{"compound": "Ba2CPNBr2", "space_group": "Cm, no. 8", "method": "HSE", "50th-percentile optical transition energy [eV]": 7.887}
{"compound": "Be4CoAl", "space_group": "F-43m, no. 216", "method": "GGA-PBEsol", "50th-percentile optical transition energy [eV]": 2.258, "ν (Hill average)": 0.111, "polycrystalline longitudinal sound velocity [km/s]": 9.897, "transverse wave speed c_T in a polycrystalline solid [km/s]": 6.548, "Debye characteristic temperature from elastic data [K]": 1038}
{"compound": "ordered Sn0.5Ge0.5Se2", "space_group": "I-4, no. 82", "system": "3/3 superlattice", "method": "r2SCAN+D3(BJ)", "50th-percentile optical transition energy [eV]": 4.963}
{"compound": "chalcopyrite copper aluminum disulfide", "method": "r2SCANh", "50th-percentile optical transition energy [eV]": 7.699}